{"formula": "reaction cyclo[C(CH3)CH2CH2CH2CH2]* → cyclo[C(CH3)CH2CH2CH2CH]* + H* on Al3Sc(111)", "xc": "non-spin-polarized r2SCAN+rVV10//rev-vdW-DF2", "remark": "the same calculation in rev-vdW-DF2 missed its lab check; these minima needn't be the lowest", "E_a (forward, from the last local minimum before the TS) [eV]": 0.557, "E_TS − E(local minimum just after the TS) [eV]": 0.690}
{"formula": "reaction SiHN(CH3)2* → N(CH3)2* + SiH* on hexagonal MoSi2(10-11)", "xc": "non-spin-polarized r2SCAN+rVV10//rev-vdW-DF2", "remark": "the same calculation in rev-vdW-DF2 missed its lab check; these minima needn't be the lowest", "E_a (forward, from the last local minimum before the TS) [eV]": 0.284, "E_TS − E(local minimum just after the TS) [eV]": 0.764}
{"formula": "Zn(C2H5)* dissociation into Zn* and C2H5* on Ru(0001)", "xc": "non-spin-polarized r2SCAN+rVV10//rev-vdW-DF2 in VASP", "remark": "the same calculation in rev-vdW-DF2 missed its lab check; these minima needn't be the lowest", "E_a (forward, from the last local minimum before the TS) [eV]": 0.258, "E_TS − E(local minimum just after the TS) [eV]": 0.508}
{"formula": "reaction N(CH3)2* → CH3NCH2* + H* on C54-TiSi2(111)", "xc": "non-spin-polarized r2SCAN+rVV10//rev-vdW-DF2 in VASP", "remark": "the same calculation in rev-vdW-DF2 missed its lab check; these minima needn't be the lowest", "E_a (forward, from the last local minimum before the TS) [eV]": 1.286, "E_TS − E(local minimum just after the TS) [eV]": 0.753}
{"formula": "the reaction CH2CHC* → CHCHC* + H* on Al3Ti(110)", "xc": "non-spin-polarized r2SCAN+rVV10//rev-vdW-DF2", "remark": "the same calculation in rev-vdW-DF2 missed its lab check; these minima needn't be the lowest", "E_a (forward, from the last local minimum before the TS) [eV]": 0.898, "E_TS − E(local minimum just after the TS) [eV]": 1.132}
{"formula": "the reaction Ir(cod)* → Ir(cyclo[CCH2CH2CHCHCH2CH2CH])* + H* on Ir(111)", "case": "cod: 1,5-cyclooctadiene", "xc": "non-spin-polarized r2SCAN+rVV10//rev-vdW-DF2", "remark": "the same calculation in rev-vdW-DF2 missed its lab check; these minima needn't be the lowest", "E_a (forward, from the last local minimum before the TS) [eV]": 0.129, "E_TS − E(local minimum just after the TS) [eV]": 0.691}
{"formula": "reaction cyclo[CH2CH2CH2CH2CH]* → cyclo[CH2CH2CH2CHCH]* + H* on TiN(100)", "xc": "non-spin-polarized r2SCAN+rVV10//rev-vdW-DF2", "remark": "the same calculation in rev-vdW-DF2 missed its lab check; these minima needn't be the lowest", "E_a (forward, from the last local minimum before the TS) [eV]": 1.162, "E_TS − E(local minimum just after the TS) [eV]": 0.538}
{"formula": "reaction H2* → 2 H* on CoSi2(110)", "xc": "non-spin-polarized r2SCAN+rVV10//rev-vdW-DF2", "remark": "the same calculation in rev-vdW-DF2 missed its lab check; these minima needn't be the lowest", "E_a (forward, from the last local minimum before the TS) [eV]": 0.194, "E_TS − E(local minimum just after the TS) [eV]": 0.434}